| Crystal | System | Functional | Result |
|---|---|---|---|
| elementary step CH$_{3}$CC* + * → CH$_{2}$CC* + H* on Ru(10-11) | - | rev-vdW-DF2 | C–H distance in the transition state, breaking bond 1.55 Å; magnitude of the imaginary vibrational wavenumber at the saddle point, slab kept rigid 862 cm⁻¹; net Bader charge of the adsorbate at the transition state -0.73 e; zero-point vibrational energy correction to the forward reaction barrier -0.13 eV |
| gaseous XeF3 | name: xenon trifluoride | ωB97M-V//ωB97X-D3(BJ) | energy of the relaxed anion relative to the anion at the neutral geometry -0.46 eV |